Calculated properties

| Crystal | Case | Theory | Remark | Result |
|---|---|---|---|---|
| reaction Rh(C2H4)2(Cp)* → Rh(C2H4)2* + (Cp)* on Rh(111) | - | harmonic transition-state theory on RPBE//rev-vdW-DF2 | the path may rise further; only an estimate, as no saddle converged; the reactant is unbound in this method, so this means little | log10 of the rate constant of the forward reaction in s⁻¹ at 200 °C 8.8; log10 of the rate constant of the forward reaction in s⁻¹ at 300 °C 9.6; log10 of the rate constant of the forward reaction in s⁻¹ at 400 °C 10.2 |
| dissociation of adsorbed Si3H8 into adsorbed SiH3SiH2SiH2 and H on O-covered, Si-terminated tetragonal MoSi2(112) (12.1 O nm⁻²) | 1.24 nm² cell | harmonic transition-state theory on optB88-vdW//rev-vdW-DF2 | the same calculation in rev-vdW-DF2 missed its lab check on clean surfaces' barriers; the surface itself rearranges; the layer has a lower arrangement that the search missed; may include a further rebuilding of the surface; the saddle is mainly another motion than the bond's breaking | log10 of the rate constant of the forward reaction in s⁻¹ at 200 °C 2.4; log10 of the rate constant of the forward reaction in s⁻¹ at 300 °C 4.1; log10 of the rate constant of the forward reaction in s⁻¹ at 400 °C 5.2; common logarithm of the rate constant of the back reaction in s⁻¹ per site, at 300 °C and unit coverages 3.9 |
| NH2NH(ads) → NH2N(ads) + H(ads) on the Mo(321) surface | - | harmonic transition-state theory on rev-vdW-DF2 | this method missed its lab check on barriers | log10 of the rate constant of the forward reaction in s⁻¹ at 200 °C 6.1; log10 of the rate constant of the forward reaction in s⁻¹ at 300 °C 7.4; log10 of the rate constant of the forward reaction in s⁻¹ at 400 °C 8.3; common logarithm of the rate constant of the back reaction in s⁻¹ per site, at 300 °C and unit coverages 0.3 |
| Ru(CH2CHCHCH2)(ads) → Ru(CH2CHCHCH)(ads) + H(ads) on Ru(0001) at an O precoverage of 11.8 nm⁻² | 1.02 nm² cell | harmonic transition-state theory on optB88-vdW//rev-vdW-DF2 | the same calculation in rev-vdW-DF2 missed its lab check on clean surfaces' barriers; the barrier may be too high, as the path starts above the reactants' lowest state | log10 of the rate constant of the forward reaction in s⁻¹ at 200 °C -1.4; log10 of the rate constant of the forward reaction in s⁻¹ at 300 °C 1.0; log10 of the rate constant of the forward reaction in s⁻¹ at 400 °C 2.8; common logarithm of the rate constant of the back reaction in s⁻¹ per site, at 300 °C and unit coverages 7.7 |
| the reaction CH3CH2CH* → CH3CH2C* + H* on Ni-terminated δ-Ni2Si(100) (axes b < a < c) | - | harmonic transition-state theory on RPBE//rev-vdW-DF2 | - | log10 of the rate constant of the forward reaction in s⁻¹ at 200 °C 5.5; log10 of the rate constant of the forward reaction in s⁻¹ at 300 °C 6.8; log10 of the rate constant of the forward reaction in s⁻¹ at 400 °C 7.7; common logarithm of the rate constant of the back reaction in s⁻¹ per site, at 300 °C and unit coverages 9.6 |
| the reaction BN* → B* + N* on Ir(211) | - | harmonic transition-state theory on optB88-vdW//rev-vdW-DF2 | the same calculation in rev-vdW-DF2 missed its lab check on barriers; the barrier may be too low, as DFT didn't follow the whole path | log10 of the rate constant of the forward reaction in s⁻¹ at 200 °C -0.5; log10 of the rate constant of the forward reaction in s⁻¹ at 300 °C 1.8; log10 of the rate constant of the forward reaction in s⁻¹ at 400 °C 3.5; common logarithm of the rate constant of the back reaction in s⁻¹ per site, at 300 °C and unit coverages 2.0 |
| Cl loss from SiCl2F* to give SiClF* and Cl* on Si-terminated C49-TiSi2(021) (a axis shortest, b axis longest) | - | harmonic transition-state theory on rev-vdW-DF2 | this method missed its lab check on barriers; the barrier may be too low, as DFT didn't follow the whole path | log10 of the rate constant of the forward reaction in s⁻¹ at 200 °C 8.4; log10 of the rate constant of the forward reaction in s⁻¹ at 300 °C 9.1; log10 of the rate constant of the forward reaction in s⁻¹ at 400 °C 9.7; common logarithm of the rate constant of the back reaction in s⁻¹ per site, at 300 °C and unit coverages 4.4 |
| reaction Ta(N(CH3)2)2(NH)* + H* → Ta(N(CH3)2)(NH)* + HN(CH3)2* on N-terminated ε-TaN(10-11) | - | harmonic transition-state theory on optB88-vdW//rev-vdW-DF2 | the same calculation in rev-vdW-DF2 missed its lab check on barriers; the saddle is only one stage's, and another may be higher; DFT didn't follow the whole path | log10 of the forward rate coefficient in s⁻¹ per surface site at 200 °C, for unit coverages of the reactants -13.5; log10 of the forward rate coefficient in s⁻¹ per surface site at 300 °C, for unit coverages of the reactants -8.7; log10 of the forward rate coefficient in s⁻¹ per surface site at 400 °C, for unit coverages of the reactants -5.3; common logarithm of the rate constant of the back reaction in s⁻¹ per site, at 300 °C and unit coverages 3.3 |
| reaction Ti(CH3)F3* → TiF3* + CH3* on Al-terminated γ-TiAl(110) | - | harmonic transition-state theory on RPBE//rev-vdW-DF2 | - | log10 of the rate constant of the forward reaction in s⁻¹ at 200 °C 3.7; log10 of the rate constant of the forward reaction in s⁻¹ at 300 °C 5.5; log10 of the rate constant of the forward reaction in s⁻¹ at 400 °C 6.7 |
| decomposition of chemisorbed or physisorbed CHCHNH2 to surface-bound CHCHNH and H on Al/Ni-terminated NiAl(110) | - | harmonic transition-state theory on RPBE//rev-vdW-DF2 | - | log10 of the rate constant of the forward reaction in s⁻¹ at 200 °C 9.2; log10 of the rate constant of the forward reaction in s⁻¹ at 300 °C 10.0; log10 of the rate constant of the forward reaction in s⁻¹ at 400 °C 10.5; common logarithm of the rate constant of the back reaction in s⁻¹ per site, at 300 °C and unit coverages 5.3 |
| surface reaction Al(CH3)Cl_ads → AlCl_ads + CH3_ads over W(110) | - | harmonic transition-state theory on optB88-vdW//rev-vdW-DF2 | the same calculation in rev-vdW-DF2 missed its lab check on barriers; a bond is so stretched that an adsorbate may be little more than its pieces; the barrier may be far too high, as the path may not begin at the reactant's lowest pose | log10 of the rate constant of the forward reaction in s⁻¹ at 200 °C 6.4; log10 of the rate constant of the forward reaction in s⁻¹ at 300 °C 7.4; log10 of the rate constant of the forward reaction in s⁻¹ at 400 °C 8.2 |
| elementary step SiH2CH3* + * → CH3* + SiH2* on Si-terminated NiSi2(111) | - | harmonic transition-state theory on optB88-vdW//rev-vdW-DF2 | the same calculation in rev-vdW-DF2 missed its lab check on barriers | log10 of the rate constant of the forward reaction in s⁻¹ at 200 °C -3.1; log10 of the rate constant of the forward reaction in s⁻¹ at 300 °C -0.5; log10 of the rate constant of the forward reaction in s⁻¹ at 400 °C 1.3; common logarithm of the rate constant of the back reaction in s⁻¹ per site, at 300 °C and unit coverages 0.1 |
| C2 dissociation (C2* → 2 C*) over Ni(111) | - | harmonic transition-state theory on rev-vdW-DF2 | this method missed its lab check on barriers | log10 of the rate constant of the forward reaction in s⁻¹ at 200 °C -2.3; log10 of the rate constant of the forward reaction in s⁻¹ at 300 °C 0.4; log10 of the rate constant of the forward reaction in s⁻¹ at 400 °C 2.3; common logarithm of the rate constant of the back reaction in s⁻¹ per site, at 300 °C and unit coverages 3.7 |
| surface reaction NH3* + I* ⟶ NH2* + HI* on the Al/Co-terminated CoAl(110) slab | - | harmonic transition-state theory on optB88-vdW//rev-vdW-DF2 | the same calculation in rev-vdW-DF2 missed its lab check on barriers | log10 of the forward rate coefficient in s⁻¹ per surface site at 200 °C, for unit coverages of the reactants -6.5; log10 of the forward rate coefficient in s⁻¹ per surface site at 300 °C, for unit coverages of the reactants -3.3; log10 of the forward rate coefficient in s⁻¹ per surface site at 400 °C, for unit coverages of the reactants -1.0; common logarithm of the rate constant of the back reaction in s⁻¹ per site, at 300 °C and unit coverages 11.2 |
| the reaction SiH3N(C(CH3)(NCH3))(CH3)* → Me-amd* + SiH3* on Ru/Si-terminated CsCl-type RuSi(110) | Me-amd: N,N'-dimethylacetamidinate | harmonic transition-state theory on RPBE//rev-vdW-DF2 | it probably has a faster way to split | log10 of the rate constant of the forward reaction in s⁻¹ at 200 °C 3.2; log10 of the rate constant of the forward reaction in s⁻¹ at 300 °C 4.8; log10 of the rate constant of the forward reaction in s⁻¹ at 400 °C 6.0; common logarithm of the rate constant of the back reaction in s⁻¹ per site, at 300 °C and unit coverages 3.8; common logarithm of the reaction probability per molecule striking the surface from the gas at 300 °C -8.6 |
| the reaction CH2NH2* → CH2* + NH2* on Si-terminated TiSi(210) (axes b < c < a) | - | harmonic transition-state theory on r2SCAN+rVV10//rev-vdW-DF2 | the same calculation in rev-vdW-DF2 missed its lab check on barriers | log10 of the rate constant of the forward reaction in s⁻¹ at 200 °C 3.0; log10 of the rate constant of the forward reaction in s⁻¹ at 300 °C 4.9; log10 of the rate constant of the forward reaction in s⁻¹ at 400 °C 6.2; common logarithm of the rate constant of the back reaction in s⁻¹ per site, at 300 °C and unit coverages -1.6 |
| elementary step MoOCl2* + * → MoCl2* + O* on Mo3Si(110) with Si termination | - | harmonic transition-state theory on rev-vdW-DF2 | this method missed its lab check on barriers | log10 of the rate constant of the forward reaction in s⁻¹ at 200 °C 8.4; log10 of the rate constant of the forward reaction in s⁻¹ at 300 °C 9.2; log10 of the rate constant of the forward reaction in s⁻¹ at 400 °C 9.7; common logarithm of the rate constant of the back reaction in s⁻¹ per site, at 300 °C and unit coverages 9.6 |
| the reaction SiH3OC(CH3)(CHC(CH3)(O))* → SiH2OC(CH3)(CHC(CH3)(O))* + H* on Sc/Si-terminated ScSi(010) (axes c < a < b) | - | harmonic transition-state theory on r2SCAN+rVV10//rev-vdW-DF2 | the same calculation in rev-vdW-DF2 missed its lab check on barriers; the program warned about an electronic state; a lower, chelated state may have been missed; it probably has a faster way to split | log10 of the rate constant of the forward reaction in s⁻¹ at 200 °C 8.6; log10 of the rate constant of the forward reaction in s⁻¹ at 300 °C 9.4; log10 of the rate constant of the forward reaction in s⁻¹ at 400 °C 10.1 |
| dissociation of Ti(CH3CH(CH3)OH)(NH)* into Ti(NH)* and CH3CH(CH3)OH* on N/Ti-terminated TiN(100) | - | harmonic transition-state theory on optB88-vdW//rev-vdW-DF2 | the same calculation in rev-vdW-DF2 missed its lab check on barriers | log10 of the rate constant of the forward reaction in s⁻¹ at 200 °C 3.6; log10 of the rate constant of the forward reaction in s⁻¹ at 300 °C 5.3; log10 of the rate constant of the forward reaction in s⁻¹ at 400 °C 6.5; common logarithm of the rate constant of the back reaction in s⁻¹ per site, at 300 °C and unit coverages 10.8 |
| CH2CHCH2(ads) → CH2CHCH(ads) + H(ads) on the Co(0001) surface | - | harmonic transition-state theory on RPBE//rev-vdW-DF2 | - | log10 of the rate constant of the forward reaction in s⁻¹ at 200 °C 7.8; log10 of the rate constant of the forward reaction in s⁻¹ at 300 °C 8.7; log10 of the rate constant of the forward reaction in s⁻¹ at 400 °C 9.4; common logarithm of the rate constant of the back reaction in s⁻¹ per site, at 300 °C and unit coverages 8.7 |
| scission of surface-bound CHC into surface-bound CH and a carbon adatom on the Si termination of TaSi2(10-12) | - | harmonic transition-state theory on RPBE//rev-vdW-DF2 | - | log10 of the rate constant of the forward reaction in s⁻¹ at 200 °C 1.2; log10 of the rate constant of the forward reaction in s⁻¹ at 300 °C 3.4; log10 of the rate constant of the forward reaction in s⁻¹ at 400 °C 4.9 |